1. antifluorite Mg2Ge [Fm-3m]: DFT (LDA) calculated smallest direct gap 1.151 eV [measured: smallest direct gap = 1.64 eV (antifluorite, E0 transition at k = 0, tentative assignment, electroreflectance)]
2. HfTi3O8 [C2/m], +0.75% shear strain between [100] and [010]: DFT (LDA) calculated smallest direct gap 1.936 eV
3. monoclinic Ga2S3 [Cc]: r²SCAN0 calculated smallest direct gap 3.675 eV [measured: band gap = 3.2 eV]
4. Mg2ZnO3 [I4/mmm, no. 139], +1.5% shear strain between [001] and [110]: DFT-PBEsol calculated smallest direct gap 3.282 eV